Q: What does DFT-HSE06 give for monoclinic LaAcCrN₄ [P2₁/m, monoclinic]?
A: The theoretical E_g is 2.8 eV.

Task: estimate the DFT-HSE06 result for triclinic C₁₂H₈CuIN₄ [P1̄, triclinic].
Answer: theoretical E_g 2.3 eV

Q: What does r2SCAN+U+rVV10 give for rhombohedral RbMn₂PuCl₈ [R32, rhombohedral]?
A: The theoretical E_g is 0.8 eV.

Q: What does DFT-HSE06 give for rhombohedral silver chloroplatinate [R3̄, rhombohedral]?
A: The theoretical E_g is 2.8 eV.

Q: What does DFT-HSE06 give for YNiBi [P63mc]?
A: The theoretical E_g is 0.0 eV.

Task: estimate the DFT-HSE06 result for Rb3Ta(O2)4 [I-42m].
Answer: theoretical E_g 5.5 eV

Q: What does DFT-r2SCAN give for Nb5Ge3 [P63/mcm]?
A: The theoretical E_g is 0.0 eV.
When Nb5Ge3 (I4/mcm) is measured, the band gap is 0 eV (a metal, no gap).

Task: estimate the DFT-r2SCAN result for cubic HfMnFeAl [F4̄3m, cubic].
Answer: theoretical E_g 0.0 eV